Q: What does DFT (r2SCAN) give for Ti10Ga3Sb3 (P-62m)?
A: The real permittivity ε′ at 633 nm is -1.5 and the imaginary part of the dielectric constant at a wavelength of 633 nm is 22.

Q: What does r²SCAN+U+rVV10 give for CoBr2 (P-3m1)?
A: The ratio of bulk to shear moduli (K/G) is 1.90, the longitudinal speed of sound is 2.98 km s⁻¹, the transverse elastic wave velocity v_t is 1.66 km s⁻¹, the mean sound speed is 1.84 km s⁻¹, the Debye temperature (Θ_D) is 189 K and the κ_L,min is 0.41 W/(m K).

Task: estimate the DFT (r2SCAN) result for TiNiRuIr (Pmmm).
Answer: N(E_F) 0.79 per eV per atom

Q: What does DFT (r2SCAN) give for Ba2Ag4AuZn3 (P-4m2)?
A: The atomic volume is 23.6 Å³ per atom.

Task: estimate the DFT (r2SCAN) result for U4Pt11Ga20 (C2/m).
Answer: atomic volume 17.2 Å³ per atom

Task: estimate the DFT (r2SCAN) result for Ti2FeCoSb2 (P-4m2).
Answer: zz component of the Ti electric-field-gradient tensor in its principal axis system 0.14 ×10²¹ V/m², EFG asymmetry parameter η at the Ti site 0.05, absolute value of the nuclear quadrupole coupling constant of titanium 0.842 MHz, position of the highest-frequency peak in the titanium NQR spectrum 0.180 MHz, zz component of the Fe electric-field-gradient tensor in its principal axis system 1.58 ×10²¹ V/m² and EFG asymmetry parameter η at the Fe site 0.00

Q: What does r²SCAN+U give for Mg30ZnCrO32 (P4/mmm)?
A: The elastic tensor component C11 is 285 GPa, the elastic tensor component C12 is 118 GPa, the elastic tensor component C13 is 101 GPa, the elastic tensor component C33 is 296 GPa, the elastic tensor component C44 is 148 GPa and the elastic tensor component C66 is 153 GPa.

Q: What does r²SCAN+rVV10 give for K2VSe3 (P-1)?
A: The avg. Bader charge (K) is 0.82 e, the avg. Bader charge (V) is 1.37 e and the avg. Bader charge (Se) is -1.00 e.

Q: What does DFT (r2SCAN) give for ordered RhSn0.75Ge0.25 (Pm)?
A: The elastic tensor component C11 is 262 GPa, the elastic tensor component C12 is 128 GPa, the elastic tensor component C13 is 111 GPa, the elastic tensor component C22 is 159 GPa, the elastic tensor component C23 is 113 GPa and the elastic tensor component C33 is 151 GPa.

Q: What does DFT (r2SCAN) give for Ti3FeN (Cmcm)?
A: The avg. Bader charge (Ti) is 1.28 e, the avg. Bader charge (Fe) is -1.98 e and the avg. Bader charge (N) is -1.85 e.

Q: What does DFT (r2SCAN) give for Sr2AgGa3 (Pmm2)?
A: The plasma frequency is 3.34 eV, the root mean square (RMS) electron velocity on the Fermi surface is 6.26 ×10⁵ m/s, the λ × ρ_0 is 30.4 ×10⁻¹⁶ Ω m², the minimum unscreened plasma frequency is 2.18 eV, the plasma frequency along the direction where it is highest is 3.83 eV and the ρλ product along the best axis is 21.5 ×10⁻¹⁶ Ω m².

Task: estimate the DFT (r2SCAN) result for La3RhPd2 (Cmmm).
Answer: plasma frequency 4.35 eV, root mean square (RMS) electron velocity on the Fermi surface 5.39 ×10⁵ m/s, λ × ρ_0 14.8 ×10⁻¹⁶ Ω m², minimum unscreened plasma frequency 4.14 eV, plasma frequency along the direction where it is highest 4.56 eV and ρλ product along the best axis 14.1 ×10⁻¹⁶ Ω m²

Q: What does DFT (r2SCAN) give for BiGaCr2S6 (P21/m)?
A: The ratio of bulk to shear moduli (K/G) is 1.60, the longitudinal speed of sound is 4.50 km s⁻¹, the transverse elastic wave velocity v_t is 2.63 km s⁻¹, the mean sound speed is 2.91 km s⁻¹, the Debye temperature (Θ_D) is 316 K and the κ_L,min is 0.72 W/(m K).

Task: estimate the DFT (r2SCAN) result for ordered LiNbSe0.5S1.5 (P3m1).
Answer: zz component of the Se electric-field-gradient tensor in its principal axis system -2.37 ×10²¹ V/m² and EFG asymmetry parameter η at the Se site 0.00

Task: estimate the r²SCAN+SOC result for BaSi2P2 (P42mc).
Answer: SOC-induced valence-band spin splitting 0.00 meV and spin splitting Δ_CB 0.00 meV

Q: What does r²SCAN+rVV10 give for RbAg2BrCl2 (P21/m)?
A: The energy above hull (E_hull) is 46 meV per atom, the energy of cohesion is 2.97 eV per atom and the density is 4.54 g/cc.